DFT results

crystal; space group; functional; result
cubic Mg2PtSi; #216; r2SCAN; "density ρ 7.25 g/cc; E_compound − E_competing phases 292 meV/atom; cohesive energy (E_coh) 3.81 eV per atom; DOS at the Fermi level 0.15 per eV per atom"
CsPbAs; Pmn21; r²SCAN+rVV10; "density ρ 6.15 g/cc; E_compound − E_competing phases 71 meV/atom; cohesive energy (E_coh) 2.74 eV per atom"